Simulation summary

r2SCAN+rVV10 predicts that the reaction O-[C3H9Si]* + AlCl3 → O-AlCl2* + [C3H9Si]Cl at a full inhibitor layer of (dimethylamino)trimethylsilane (bound by SiMe3(NMe2) + H* → SiC3H9* + C2H7N; 2.8 per nm²) on amorphous SiO₂ with 4.1×10¹⁴ OH/cm² (A = 1.45 nm² per cell) (remark: one patch of a glass that a learned potential made; the slab has a lower form) has a reacting Si-Cl distance at the transition state of 2.70 Å, a reacting Al-O distance at the transition state of 1.79 Å, a reacting Si-O distance at the transition state of 2.44 Å and a reacting Al-Cl distance at the transition state of 2.16 Å.